DFT (PBEsol) predicts that 2H-Si0.5Ge0.5 has an orientationally averaged effective hole mass (harmonic average) of 0.171 m_0.
DFT (PBEsol) gives cubic double perovskite ScPb2SbO6 (remark: doubtful) an orientationally averaged effective hole mass (harmonic average) of 0.821 m_0.
DFT (PBE) predicts that ordered Sn0.0625Ge0.0625Si0.875 [#115] has an orientationally averaged effective hole mass (harmonic average) of 0.210 m_0.
DFT (PBEsol) predicts that Y2Mn2O7 (yttrium manganese oxide) [#227] (+0.75% (001) biaxial strain) (remark: doubtful) has an orientationally averaged effective hole mass (harmonic average) of 1.937 m_0.
DFT (PBE) predicts that SrScCuS3 [Cmcm] (on the lattice of SrLuCuS3) has an orientationally averaged effective hole mass (harmonic average) of 0.624 m_0.
DFT (PBEsol) gives MgLaAlO4 (magnesium lanthanum aluminum oxide) [#107] an orientationally averaged effective hole mass (harmonic average) of 1.994 m_0.
r2SCAN+D3(BJ) predicts that spinel Y2CdS4 [Fd-3m] (+1% biaxial strain in the (001) plane) has an orientationally averaged effective hole mass (harmonic average) of 0.623 m_0.
DFT (PBE) predicts that ordered Sn0.5Si0.5C [#156] has an orientationally averaged effective hole mass (harmonic average) of 0.472 m_0.
SCAN gives PbAl2ZrO6 (lead aluminum zirconium oxide) [#155] (in the unit cell of BaAl2ZrO6) an orientationally averaged effective hole mass (harmonic average) of 1.396 m_0.
DFT (PBEsol) predicts that SnGeSi2O8 [#35] (+0.8% (100) biaxial strain) has an orientationally averaged effective hole mass (harmonic average) of 1.369 m_0, a ΔE vs. the undeformed cell of 2.214 meV atom⁻¹ and a direction-averaged in-plane stress σip (positive for tension) of 4.943 GPa.
DFT (PBEsol) gives TaNbO5 (tantalum niobium oxide) [#10] an orientationally averaged effective hole mass (harmonic average) of 1.735 m_0.
BLYP predicts that ScIn2AlO6 [R3] (remark: doubtful) has an orientationally averaged effective hole mass (harmonic average) of 2.500 m_0.
DFT (PBEsol) predicts that Cd5Be2S7 (cadmium beryllium sulfide) [#160] has an orientationally averaged effective hole mass (harmonic average) of 0.432 m_0.
DFT (PBEsol) gives HfZrO4 [P21/m] (remark: doubtful) an orientationally averaged effective hole mass (harmonic average) of 1.627 m_0.
DFT (PBE) gives ordered Cd0.5Zn0.5Te [#156] (+1.6% strain along [1-100], no Poisson relaxation) an orientationally averaged effective hole mass (harmonic average) of 0.199 m_0.
PBE+D3(BJ) predicts that W3MoSe5Te3 [#6] (strained +5.4% in shear between [010] and [001]) (remark: doubtful) has an orientationally averaged effective hole mass (harmonic average) of 1.185 m_0.
DFT (PBE) predicts that Sn2GeSiO8 [P2/m] (+2.25% biaxial strain in the (001) plane, other dimensions held) has an orientationally averaged effective hole mass (harmonic average) of 1.684 m_0 and a direction-averaged in-plane stress σip (positive for tension) of 10.02 GPa.
r2SCAN meta-GGA gives ZrWO5 (zirconium tungsten oxide) [#6] ((001) biaxial strain, ε∥ = +2%, ε⊥ = 0) an orientationally averaged effective hole mass (harmonic average) of 2.056 m_0 and a direction-averaged in-plane stress σip (positive for tension) of 6.864 GPa.
LAK predicts that a nanosheet of ordered SnS0.5Se0.5 has an orientationally averaged effective hole mass (harmonic average) of 0.208 m_0.
DFT (PBEsol) gives MgZn5O6 [R3] (+1% biaxial strain in the (0001) plane) an orientationally averaged effective hole mass (harmonic average) of 0.566 m_0, a ΔE vs. the undeformed cell of 1.403 meV atom⁻¹ and a direction-averaged in-plane stress σip (positive for tension) of 2.038 GPa.
rev-vdW-DF2 gives lead metastannate [#99] (in the unit cell of PbTiO3) an orientationally averaged effective hole mass (harmonic average) of 0.686 m_0.
revPBE gives ScCu2InO4 (scandium copper indium oxide) [#10] (+1% (001) biaxial strain) (remark: doubtful) an orientationally averaged effective hole mass (harmonic average) of 4.325 m_0.
DFT (PBE) predicts that silicon(IV) oxide [#182] (-0.75% (11-20) biaxial strain) has an orientationally averaged effective hole mass (harmonic average) of 1.698 m_0, a ΔE vs. the undeformed cell of 1.003 meV atom⁻¹ and a direction-averaged in-plane stress σip (positive for tension) of -1.343 GPa.
DFT (PBE) gives La2ScAlO6 [P4/mmm] (at 8 GPa) an orientationally averaged effective hole mass (harmonic average) of 0.753 m_0.
SCAN predicts that Na2CuF4 (sodium copper fluoride) [#14] (remark: doubtful) has an orientationally averaged effective hole mass (harmonic average) of 9.095 m_0.
DFT (PBE) gives a nanosheet of ZrSn3S8 (zirconium tin sulfide) (under an in-plane biaxial strain of +2.4%) an orientationally averaged effective hole mass (harmonic average) of 2.117 m_0, a ΔE vs. the undeformed cell of 11.12 meV atom⁻¹ and a mean normal membrane stress (tension positive) of 1.757 N/m.
DFT (PBEsol) predicts that zirconium orthogermanate [#51] has an orientationally averaged effective hole mass (harmonic average) of 2.161 m_0.
DFT (PBE) predicts that a nanosheet of tungsten(IV) sulfide (under an in-plane biaxial strain of -1%) has an orientationally averaged effective hole mass (harmonic average) of 0.422 m_0, a ΔE vs. the undeformed cell of 3.419 meV atom⁻¹ and a mean normal membrane stress (tension positive) of -1.893 N/m.
DFT (PBEsol) predicts that Sn3Si3N8 [Pm] (-1.2% biaxial strain in the (010) plane) (remark: doubtful) has an orientationally averaged effective hole mass (harmonic average) of 2.418 m_0.
DFT (PBEsol) predicts that BaCaTi2O6 (barium calcium titanium oxide) [#38] (in the unit cell of BaSrTi2O6) has an orientationally averaged effective hole mass (harmonic average) of 1.237 m_0.
r2SCAN meta-GGA gives Ag2PbGeTe4 [#40] (-2.4% (001) biaxial strain) an orientationally averaged effective hole mass (harmonic average) of 0.226 m_0, a ΔE vs. the undeformed cell of 5.809 meV atom⁻¹ and a direction-averaged in-plane stress σip (positive for tension) of -1.181 GPa.
LAK predicts that Al2SbAs [P-4m2] has an orientationally averaged effective hole mass (harmonic average) of 0.227 m_0.